Simulation summary

A Hf atom (bonded to 6 O at 1.95 to 2.69 Å; 2.5 Å from the defect's centre; 2.5 Å into the amorphous HfO2 from the interface) at an O vacancy (charge +2; 1.1 Å into the amorphous HfO2 from the interface) in a stack of a-HfO2-coated MoS2 monolayer was studied in HSE06 ΔSCF on HSE06+D3(BJ) geometries (remark: atoms' shifts narrowly missed their lab check; one small model of the interface; the defect has rebonded away from its first site; the frozen core made Hf's shifts 21% too large in test molecules), where its core-level Hf 4f binding-energy shift (relative to the same atom without the defect) equals 0.96 eV.
Within r2SCAN ΔSCF, a Hf atom (bonded to 6 O at 2.00 to 2.28 Å; 2.1 Å from the defect's centre; 2.8 Å into the orthorhombic Hf0.5Zr0.5O2 from the electrode's outer plane that the polarization points towards) at an O vacancy (3.9 Å into the orthorhombic Hf0.5Zr0.5O2 from the electrode's outer plane that the polarization points towards) in a stack of orthorhombic Hf0.5Zr0.5O2 between TiN(111) electrodes with 5.6 more O per nm² (remark: atoms' shifts narrowly missed their lab check; one small model of the interface; the oxide has a head-to-head domain wall; without the defect, a final state screened by an electron from the metal, up to 1 eV under the poorly screened one; a final state screened by an electron from the metal, up to 1 eV under the poorly screened one; the frozen core made Hf's shifts 21% too large in test molecules) is found to have a core-level Hf 4f binding-energy shift (relative to the same atom without the defect) of -0.61 eV.
Within HSE06 ΔSCF, a Hf atom (bonded to 5 O at 1.97 to 2.20 Å; 2.0 Å from the defect's centre; 1.8 Å into the monoclinic HfO2 from the interface) at an O vacancy (charge -2; 3.5 Å into the monoclinic HfO2 from the interface) in a stack of monoclinic-phase (001) HfO2 on top of a-SiO2 (remark: atoms' shifts narrowly missed their lab check; one small model of the interface; the frozen core made Hf's shifts 21% too large in test molecules) is found to have a core-level Hf 4f binding-energy shift (relative to the mean line inside the monoclinic HfO2 without the defect) of -2.68 eV.
Within PBEsol ΔSCF on HSE06 geometries, a Hf atom (bonded to 6 O at 1.97 to 2.53 Å; 1.9 Å from the defect's centre; 1.1 Å into the amorphous HfO2 from the SiO2/HfO2 interface nearest the channel's upper face) at an O vacancy (charge 0; 0.9 Å into the amorphous HfO2 from the SiO2/HfO2 interface nearest the channel's upper face) in a stack of HfO2/SiO2/(110) Si heterostructure (remark: atoms' shifts narrowly missed their lab check; one small model of the interface; a final state kept from drawing electrons into an empty level; the frozen core made Hf's shifts 21% too large in test molecules) is found to have a core-level Hf 4f binding-energy shift (relative to the mean line inside the amorphous HfO2 without the defect) of -0.38 eV, an initial-state part of the Hf 4f shift (relative to the mean line inside the amorphous HfO2 without the defect) of -0.09 eV and a final-state (screening) part of the Hf 4f shift (relative to the mean line inside the amorphous HfO2 without the defect) of -0.29 eV.
A Hf atom (bonded to 7 O at 1.99 to 2.43 Å; 2.7 Å from the defect's centre; 1.0 Å into the amorphous HfO2 from the interface) at interstitial H (charge +1; 0.7 Å into the amorphous HfO2 from the interface) in a stack of HfO2 on Al2O3 (both amorphous) was studied in PBEsol ΔSCF on HSE06 geometries (remark: atoms' shifts narrowly missed their lab check; one small model of the interface; includes a wider rearrangement of the stack; the frozen core made Hf's shifts 21% too large in test molecules), where its core-level Hf 4f binding-energy shift (relative to the same atom without the defect) equals 0.25 eV, its initial-state part of the Hf 4f shift (relative to the same atom without the defect) equals 0.25 eV and its final-state (screening) part of the Hf 4f shift (relative to the same atom without the defect) equals 0.00 eV.
Within r2SCAN ΔSCF on HSE06 geometries, a Hf atom (bonded to 6 O at 1.92 to 2.62 Å; 2.4 Å from the defect's centre; 1.3 Å into the orthorhombic Hf0.5Zr0.5O2 from the interface) at an O vacancy (charge -2; 3.0 Å into the orthorhombic Hf0.5Zr0.5O2 from the interface) in a stack of orthorhombic Hf0.5Zr0.5O2(100)/amorphous SiO2 stack (remark: atoms' shifts narrowly missed their lab check; one small model of the interface; the alloy is an ordered stand-in; the frozen core made Hf's shifts 21% too large in test molecules) is found to have a core-level Hf 4f binding-energy shift (relative to the mean line inside the orthorhombic Hf0.5Zr0.5O2 without the defect) of -1.54 eV.
A Hf atom (bonded to 7 O at 2.03 to 2.26 Å; 2.7 Å from the defect's centre; 4.8 Å into the amorphous HfO2 from the interface) at interstitial H (charge +1; 5.8 Å into the amorphous HfO2 from the interface) in a stack of a-HfO2-coated WS2 monolayer was studied in PBEsol ΔSCF on HSE06+D3(BJ) geometries (remark: atoms' shifts narrowly missed their lab check; one small model of the interface; the frozen core made Hf's shifts 21% too large in test molecules), where its core-level Hf 4f binding-energy shift (relative to the mean line inside the amorphous HfO2 without the defect) equals 0.27 eV, its initial-state part of the Hf 4f shift (relative to the mean line inside the amorphous HfO2 without the defect) equals 0.24 eV and its final-state (screening) part of the Hf 4f shift (relative to the mean line inside the amorphous HfO2 without the defect) equals 0.03 eV.
Within PBEsol ΔSCF on r2SCAN geometries, Hf on Si's site next to O on N's site in beta-Si3N4 [P63/m] (charge -3, on the N site with 3 Si at 1.73 to 1.74 Å, atom: Hf with 1 O at 1.99 Å and 3 N at 2.08 to 2.22 Å, part of the defect) (remark: such values missed their lab check, which had only other elements; the frozen core may make Hf's shifts 10 to 20% too large) is found to have a core-level Hf 4f binding-energy shift (relative to Hf on Si's site at charge 0) of -2.04 eV.
Within PBEsol ΔSCF on HSE06 geometries, a Hf atom (bonded to 6 O at 2.03 to 2.36 Å; 3.1 Å from the defect's centre; 0.5 Å into the amorphous HfO2 from the interface) at an O vacancy with added N (charge +4; spin moment 1 μB; 0.3 Å into the amorphous In2O3 from the interface) in a stack of HfO2 on In2O3 (both amorphous) (remark: atoms' shifts narrowly missed their lab check; one small model of the interface; the mean of any spin-split line; includes a wider rearrangement of the stack; atoms move off their sites; the frozen core made Hf's shifts 21% too large in test molecules) is found to have a core-level Hf 4f binding-energy shift (relative to the mean line inside the amorphous HfO2 without the defect) of 0.47 eV.
Within PBEsol ΔSCF on r2SCAN geometries, a defect pair of the Li interstitial and substitutional S on the O site in baddeleyite-type HfO2 (charge +1, on the O site with 3 Hf at 2.04 to 2.14 Å, atom: Hf with 6 O at 2.03 to 2.41 Å, 1 S at 2.37 Å and 1 Li at 2.49 Å, 2.4 Å from the defect) (remark: such values missed their lab check, which had only other elements; the frozen core may make Hf's shifts 10 to 20% too large) is found to have a core-level Hf 4f binding-energy shift (relative to the perfect crystal) of -0.11 eV.
Within LAK ΔSCF on r2SCAN geometries, a Hf atom (bonded to 1 N at 2.04 Å and 5 O at 2.06 to 2.39 Å; bonded to the added N; 2.8 Å into the amorphous HfO2 from the electrode's outer plane) at N on O's site (1.6 Å into the amorphous HfO2 from the electrode's outer plane) in a stack of amorphous HfO2 between Ti3AlC(001) electrodes (remark: atoms' shifts narrowly missed their lab check; one small model of the interface; the stack's own moments are left out; without the defect, a final state screened by an electron from the metal, up to 1 eV under the poorly screened one; the frozen core made Hf's shifts 21% too large in test molecules) is found to have a core-level Hf 4f binding-energy shift (relative to the same atom without the defect) of -0.44 eV.
Within r2SCAN ΔSCF on HSE06 geometries, a Hf atom (bonded to 5 O at 1.89 to 2.20 Å; 2.8 Å into the amorphous HfO2 from the SiO2/HfO2 interface nearest the channel's lower face) in a stack of HfO2/SiO2 bilayer on (001)-oriented Si0.5Ge0.5 epitaxially strained to the Si lattice (remark: atoms' shifts narrowly missed their lab check; one small model of the interface; the alloy is an ordered stand-in; a final state kept from drawing electrons into an empty level; the frozen core made Hf's shifts 21% too large in test molecules) is found to have a core-level Hf 4f binding-energy shift (relative to the mean line inside the amorphous HfO2) of -0.08 eV.
A Hf atom (bonded to 6 O at 2.04 to 2.24 Å; 3.4 Å from the defect's centre; at the interface) at an O vacancy with added N (charge +3; spin moment 2 μB; 0.1 Å into the amorphous HfO2 from the interface) in a stack of HfO2 on InGa3Zn2O8 (both amorphous) was studied in HSE06 ΔSCF (remark: atoms' shifts narrowly missed their lab check; one small model of the interface; the mean of any spin-split line; includes a wider rearrangement of the stack; atoms move off their sites; the frozen core made Hf's shifts 21% too large in test molecules), where its core-level Hf 4f binding-energy shift (relative to the same atom without the defect) equals 0.83 eV.